Calculated properties

| crystal | case | theory | remark | initial-state ΔBE(Ga 1s) vs. the Ga mean in the defect-free film [eV] | initial-state chemical shift of the Ga 1s XPS binding energy from the same atom's defect-free value [eV] |
|---|---|---|---|---|---|
| In-Ga-O in the amorphous phase (In:Ga at. ratio 1:5) | Ga atom (bonded to 4 O; 3.14 Å from the defect) at an O vacancy holding one H (charge -1; as H on metal; the missing O was bonded to 1 In and 2 Ga; nearest metals Ga at 1.7 Å, In at 1.9 Å, Ga at 2.1 Å, Ga at 3.1 Å and Ga at 3.6 Å) | r2SCAN meta-GGA | not checked against measurements; a learned potential made the glass; metals trap two of the electrons, and in HSE06 such forms are almost never as stable as charge +1; without the cell's charged background, about 0.2 eV higher per unit of positive charge; with the core hole its sign may differ | -0.05 | -0.40 |